[SevenNet-l3i5 (machine-learned potential)] MnNi5 (space group Cmmm): bulk modulus = 171 GPa
[PBEsol] Cd2MgSSe2 (space group P-3m1): bulk modulus = 73 GPa
[PET-OMat-S (machine-learned potential)] La4Y2Si3Se3 (space group C2/m): bulk modulus = 59 GPa
[PET-OMat-S (machine-learned potential)] NbMoF6 (space group P4/mmm): bulk modulus = 85 GPa
[optB88-vdW] NaCl-type NpBi (remark: doubtful: the cell is unstable against strain in DFT): bulk modulus = 55 GPa
[PBEsol] VF3 (space group Pm-3m): bulk modulus = 120 GPa
[MACE-MPA-0 (machine-learned potential)] LaLuP2 (space group Imma): bulk modulus = 80 GPa
[PET-OMat-S (machine-learned potential)] InGa2B3As6 (space group P3m1): bulk modulus = 77 GPa